Computed values

PdScZn4 [#216] / hybrid DFT (HSE06) / D(E) averaged from about 0.4 eV below to about 0.4 eV above E_F 0.517 states/eV per atom
Al2CoPdPt5 [#42] / DFT (PBEsol) / net magnetic moment μ 0.22 μ_B/atom
AsNiPZr2 [#194] / hybrid DFT (HSE06) / D(E) averaged from about 0.4 eV below to about 0.4 eV above E_F 0.191 states/eV per atom
WMo2Ga [P42/mmc] / LAK (remark: doubtful: it includes the strain energy of another functional's geometry) / ΔH_f -0.09 eV per atom
Ag2Ge3SiSn2Te8 [#12] / DFT (PBEsol) / V/N 25.9 Å3/atom
N5Sn2Ti3 [#12], (100) surface plane, film 20.0 angstroms in thickness / BEEF-vdW (remark: doubtful: it includes the strain energy of another functional's geometry) / surface formation energy -1.75 J/m²
CrV5 [#65], (100) surface plane, film 10.4 angstroms in thickness / hybrid DFT (HSE06) (remark: doubtful: it includes the strain energy of another functional's geometry) / surface formation energy 2.90 J/m²
ordered In1.5Al0.5O3 [#148] / DFT (r2SCAN) / cell parameter a 8.862 Å / c-axis length 10.47 Å